Simulation summary

With r2SCAN+rVV10, we obtain for Li3NbO4 in P63mc a formation enthalpy of -2.6 eV per atom.